DFT results

r2SCAN gives WNbSi2 in R-3m a density of states within about 0.2 eV of the Fermi energy of 0.693 states/eV per atom and an average Fermi velocity of 5.026 10⁵ m/s.
WC gives niobium dioxide (NbO2) in #225 (pressure: 6 GPa) a density of states within about 0.2 eV of the Fermi energy of 1.164 states/eV per atom and an average Fermi velocity of 1.920 10⁵ m/s.
LAK gives ordered In0.8Ga0.2Sb in #160 (remark: doubtful) a density of states within about 0.2 eV of the Fermi energy of 0.016 states/eV per atom.
PBEsol predicts that NbCo2 in #227 has a density of states within about 0.2 eV of the Fermi energy of 1.563 states/eV per atom.
PBEsol predicts that MoNi2Sn in #225 (ε_biax = +1% in the (001) plane) has a density of states within about 0.2 eV of the Fermi energy of 1.098 states/eV per atom, an average Fermi velocity of 2.301 10⁵ m/s, a spin polarization near the Fermi level of 33.02 %, a largest local spin magnetic moment μ_spin of 0.737 Bohr magnetons, a strain-induced change in total energy of -0.514 meV/atom and an average in-plane normal stress (+ tensile, − compressive) of -0.464 GPa.
LAK gives Sn2CS in #194 (remark: doubtful) a density of states within about 0.2 eV of the Fermi energy of 0.288 states/eV per atom.
PBEsol gives ZrTaWSi6 in #3 (under uniaxial strain of -1.5% in the [010] direction) a density of states within about 0.2 eV of the Fermi energy of 0.305 states/eV per atom, a strain-induced change in total energy of 4.650 meV/atom and a uniaxial stress σ (positive in tension) of -6.923 GPa.
PBEsol+D3(BJ) gives NiAs-type SnCu in #194 (+1% strain along the [0001] axis, no transverse cell relaxation) a density of states within about 0.2 eV of the Fermi energy of 0.325 states/eV per atom and an average Fermi velocity of 11.10 10⁵ m/s.